r2SCAN run on perovskite RbMnF3 (Pm-3m), +2.4% biaxial strain in the (001) plane, other dimensions held finished: net magnetization = 0.00 μ_B/atom
SevenNet-l3i5 (machine-learned potential) run on Co₂PtPd (P4mm), -1.2% isotropic strain within the (110) plane finished: average of the two in-plane principal stresses (tension taken as positive) = -2.573 GPa
r²SCAN+D3(BJ) run on In₃GaSe₂S₂ (P3m1), -1.5% isotropic strain within the (0001) plane finished: hole effective mass (harmonic mean over directions) = 0.339 m_0
PET-OMAD-S (machine-learned potential) run on NbSi (Cmmm) finished: K0 = 171 GPa
PET-OMat-S (machine-learned potential) run on MoGeSi (P2₁/m), +3% [100] uniaxial strain finished: strain-induced change in total energy = 8.677 meV/atom, uniaxial stress (+ tensile, − compressive) = 6.154 GPa
PBEsol run on geikielite (MgTiO₃) (R-3), -3% [11-20] uniaxial strain, lateral dimensions fixed finished: calculated minimum direct band gap = 3.586 eV; vs lab value: unstrained MgTiO3 (R-3): band gap = 3.7 eV (298 K)
LDA run on Ga₂SeS, 2D sheet finished: hole effective mass (harmonic mean over directions) = 3.817 m_0
PBE run on hcp Al, -2.4% isotropic strain within the (0001) plane finished: ε⊥ (normal to the (0001) plane) = 2.543 %